When Ga2O5Si in #2 (temperature: 600, mass of: Ga, mass: 52.0) is calculated with Boltzmann equation in PET-MAD, on a structure that the potential relaxed and DFT didn't, with Ga's mass set to 52, the direction-averaged lattice thermal conductivity κ_lat at 600 K from the phonon BTE with a machine learning potential and one element's atomic mass altered is 4.01 W/mK, the lattice thermal conductivity along the most conductive direction at 600 K from the Boltzmann transport equation (machine-learned potential, atomic mass of one element changed) is 4.46 W/mK, the Boltzmann-transport lattice thermal conductivity κl along the poorest-conducting direction at 600 K from a machine-learned force field after mass substitution on one element is 3.63 W/mK, the MLIP-BTE phonon thermal conductivity anisotropy factor (highest/lowest direction) at 600 K with one element's atomic mass modified is 1.23, the directionally averaged lattice thermal conductivity of the isotopically pure crystal at 600 K from the Boltzmann transport equation using a machine-learned interatomic potential, with a modified mass for one element is 4.01 W/mK and the phonon ⟨Γ/ω⟩ at 600 K (MLIP, BTE, modified mass for one element) is 3.67 %.